Simulation summary

Calculations on a H–O defect pair (H_i–O_Se) in 2H-WSe2 (2H polytype, at the measured lattice, charge +1, atom: W with 1 O at 2.19 Å and 5 Se at 2.51 to 2.53 Å, 2.2 Å from the defect) with r2SCAN ΔSCF (remark: such values missed their lab check, which had only other elements) yield a W 4f core-electron binding energy shift (ΔCEBE) relative to the pristine lattice of 0.68 eV, an initial-state W 4f binding-energy shift with respect to the pristine crystal of 0.71 eV and a ΔEB(W 4f) due to final-state effects (vs. the pristine host) of -0.03 eV. Calculations on a W dopant on an In site in InGaZnO4 [P2/m, monoclinic] (Ga and Zn ordered in rows, charge +3, on the In site with 6 O at 2.15 to 2.21 Å, atom: W with 6 O at 1.87 to 2.04 Å, part of the defect) with r2SCAN ΔSCF (remark: such values missed their lab check, which had only other elements; less sure, as charge may have moved towards the hole) yield a W 4f core-level binding energy shift relative to substitutional W on the Ga site in charge state +3 of -0.37 eV and a final-state relaxation contribution to the W 4f BE shift (reference: W on the Ga sublattice at charge +3) of -0.19 eV.